Simulation summary

According to r2SCAN with HSE06 band edges, Zr on La's site in La3CoWO6S3 (P63/m) (in the growth that favours it most) (remark: further charges may be stable) has a formation energy for EF in the middle of the band gap of 1.83 eV. According to r2SCAN+rVV10, a Sr₃Al₂As₄(110) slab (C2/c, #15) (outermost layer AlAs, subsurface Sr) has a direction-averaged surface stress (tensile positive) of 0.9 N/m. At the r2SCAN level, a pair of Eu_Hg and Hg_Eu antisite defects in EuHg₃ (P6₃/mmc, #194) (charge: 0) shows a close anti-site pair energy of 1.44 eV. According to r2SCAN with HSE06 band edges, Li on Zn's site in ZnWO4 (P2/c) (in the growth that favours it most) has an E_f(q = +1, EF = E_VBM) of 1.93 eV, an E_f(q = 0, EF = E_VBM) of 1.93 eV and an E_f(q = -1, EF = E_VBM) of 2.59 eV. According to HSE06, an AgAlTeS(110) slab (Cc, #9) (outermost layer Te, subsurface Al, from the bulk band edges) has an IP of 6.11 eV. According to r2SCAN with HSE06 band edges, S on the N site in calcium magnesium nitride (CaMg₂N₂) (P-3m1, #164) (remark: further charges may be stable) has a (+/0) donor level above the valence band of 3.24 eV and a (+/0) donor level below the conduction band of 0.02 eV. According to r2SCAN with HSE06 band edges, Mg on the Li site in KLYF (KLiYF₅) (P2₁/c, #14) (defect formation energy minimized over growth conditions) (remark: further charges may be stable) has an E_f(q = +1, EF = E_VBM) of -6.46 eV. At the r2SCAN+rVV10 level, a random alloy of PdS1.5Se0.5 (Pbca) shows a formation energy from the elements of -0.33 eV atom⁻¹. According to HSE06, Sr on the Hf site neighboring an O vacancy in monoclinic hafnium oxide (P2₁/c, #14) has a (0/-) acceptor level above the valence band of 4.35 eV, a (0/-) acceptor level below the conduction band of 1.33 eV, a (-/2-) double acceptor level above the valence band of 4.93 eV and a (-/2-) double acceptor level below the conduction band of 0.76 eV. At the r2SCAN+rVV10 level, Sr2NiIr (R3m) shows a formation energy from the elements of -0.17 eV atom⁻¹. At the r2SCAN level, a (001)-oriented surface of titanium monoselenide (TiSe) (Pnma, #62) (outermost layer Se, subsurface Ti) shows a surface relaxation Δz of the outer Se atoms (relative to the slab center, outward positive) of 0.13 Å. According to r2SCAN+rVV10, a Ba₄Bi₂O(110) slab (I4mm, #107) (outermost layer half a layer of Ba, subsurface Ba₂Bi₂O, from the bulk band edges) has an EA of 1.44 eV.